DFT results

AgAuNi₂Pb₄ (space group #10); SOGGA; electronic density of states near the Fermi level (within about 0.4 eV) 0.590 states/eV per atom
In₂SSe (space group #10); PET-OMAD-S (machine-learned potential) (remark: without LO-TO splitting); highest phonon wavenumber at q = 0 (without LO–TO splitting) 296 cm^-1
CuGeTi (space group #139); r2SCAN meta-GGA; electronic density of states near the Fermi level (within about 0.4 eV) 0.398 states/eV per atom
HfN₄Se₂Ti₃ (space group #8); GGA-PBEsol; electronic density of states near the Fermi level (within about 0.4 eV) 0.136 states/eV per atom; formation energy referenced to the P3̄m1 phases of Ti₂N₂Se and Hf₂N₂Se 20.43 meV per atom
Al₂Ru (space group #139), Pd substitutional on Ru, 1 out of 16; TM; calculated HOMO-LUMO energy gap ΔE_HL 0.000 eV
BiFeLa₂O₆ (space group #146), neutral Bi-on-La antisite defect (site 2 of 2), supercell of 30 atoms; PBEsol+U; M_tot per cell 15 μ_B; maximum local spin moment 4.336 μ_B
Ba₂IrO₆Zn (space group #225), F substitutional on O, 1 out of 18; HSE06 hybrid DFT (remark: not the ground state); M_tot per cell 8 μ_B; maximum local spin moment 1.517 μ_B
C₃Nb₃Ti (112̄0) surface (space group #160), 4.6-Å-thick slab; r2SCAN meta-GGA; mean NN distance 2.040 angstrom; slab thickness d between the centres of the outermost atoms 3.118 angstrom; closest atom–atom distance 1.957 angstrom
magnesia (MgO), Nb substitutional on Mg, Nb doping level: 12.5%; HSE06 hybrid DFT; lattice parameter a 4.271 angstrom; average bond length at the dopant site (6 nearest neighbors) 2.217 angstrom; per-atom volume change ΔV/V_0 5.027 %
AuFe₄Ta (space group #216), In substitutional on Au, 1 out of 4; r2SCAN meta-GGA; electronic density of states near the Fermi level (within about 0.4 eV) 0.718 states/eV per atom; spin polarization ratio near the Fermi energy -34.10 %; M_tot per cell 35.19 μ_B; maximum local spin moment 2.537 μ_B
IrPd₃ (100) surface (space group #139), 7.8-Å-thick slab; vdW-DF-cx (remark: doubtful: it includes the strain energy of another functional's geometry); surface energy 2.40 J/m2
Al₃GeMnSiY₃ (space group #174); HSE06 hybrid DFT; electronic density of states near the Fermi level (within about 0.4 eV) 0.335 states/eV per atom; spin polarization ratio near the Fermi energy 5.64 %; maximum local spin moment 3.609 μ_B
Pb8Mg2TeS5Se4 (space group Amm2); HSE06 hybrid DFT; calculated band gap 1.05 eV
ScFe5Ga7 (space group Cm), neutral Fe vacancy (next to 3 Fe and 7 Ga), 26-atom cell, from the pure elements; MACE-MPA-0 (machine-learned potential); E_form 1.03 eV
Ga2Al2NP3 (space group P3m1), (11-20) surface, 5.5 Å film; HSE12; calculated E_g^dir 2.331 eV
AgBaSn (100) surface (space group #129), 12.2-Å-thick slab; HSE06 hybrid DFT (remark: doubtful); electronic density of states near the Fermi level (within about 0.2 eV) 0.373 states/eV per atom
BeHgS₂ (010) surface (space group #31), 7.6-Å-thick slab; HSE06 hybrid DFT; conduction band minimum below the vacuum level 3.59 eV
O₁₂V₆W (space group #148), neutral O vacancy (4-fold site), 38-atom simulation cell, with respect to the elemental phases; r2SCAN+D3(BJ)-ATM; E_form 5.19 eV
Ag₄Al (110) surface (space group #87), 13.5-Å-thick slab; r2SCAN meta-GGA; mean NN distance 2.771 angstrom; slab thickness d between the centres of the outermost atoms 12.29 angstrom; closest atom–atom distance 2.693 angstrom
LiMgPtSb (space group #216), neutral Mg-on-Li antisite defect, supercell of 32 atoms; HSE06 hybrid DFT; electronic density of states near the Fermi level (within about 0.4 eV) 0.189 states/eV per atom
GaLa₃MnS₇ (space group #173), P substitutional on S (site 1 of 3), 1 out of 14; r2SCAN meta-GGA (remark: not the ground state); M_tot per cell 9 μ_B; maximum local spin moment 4.216 μ_B
Ag₉In₄ (space group #215), neutral Ag-on-In antisite defect (9-fold site), 52-atom cell, Ag-rich growth conditions; HSE06 hybrid DFT (remark: doubtful: it includes the strain energy of another functional's geometry); E_form -0.28 eV
γ-MnO2 (space group C2/m), (001) surface, 10.5 Å film; HSE06 hybrid DFT (remark: not the ground state); calculated band gap 1.64 eV [experiment: bulk MnO2 (β, P42/mnm): band gap = 0.26 eV]
D019 Ir₃Mo, Ag substitutional on Ir, 1 out of 18; GGA-PBEsol; electronic density of states near the Fermi level (within about 0.4 eV) 0.661 states/eV per atom